DFT results

Formula & Space group & Case & Method & Remark & IP [eV] \\
\hline
Cu2SiS3 & Cmc21 & (110) surface, 10.9 Å film & HISS & - & 6.44 \\
(10$\bar{1}$0) MgSc$_{2}$SnO$_{6}$ surface & P$\bar{3}$m1 & thickness t = 11.6 Å & HSE & - & 6.05 \\
Pb$_{2}$SSe & - & 2D form & GGA-PBEsol & doubtful & 4.32 \\
(11$\bar{2}$0) BeZn$_{4}$S$_{3}$Te$_{2}$ surface & R3m & thickness t = 5.9 Å & GGA-PBEsol & - & 5.51 \\
(110) InGaBi$_{2}$ surface & I$\bar{4}$2d & thickness t = 9.2 Å & BEEF-vdW & - & 4.29 \\
(11$\bar{2}$0) CsRbO surface & R3m & thickness t = 4.1 Å & r²SCAN & - & 1.84 \\
MgSeO4 & I-4 & (100) surface, 13.5 Å film & N12-SX & - & 9.84 \\
(100) CsPO$_{2}$H$_{2}$ surface & Pnma & thickness t = 12.7 Å & WC & - & 5.59 \\
matlockite-type PbFI & - & 2D form, 2-layer-thick film & r2SCAN+rVV10 & - & 6.71 \\
(100) BaGaAl surface & P4/nmm & thickness t = 4.4 Å & PBEsol+D3(BJ) & - & 2.77 \\
Ca2AuBi & Fm-3m & (110) surface, 5.3 Å film & HSE & - & 3.34 \\
HfTiSnS6 & R3 & sheet, 1 layer & MS1 & doubtful & 6.80 \\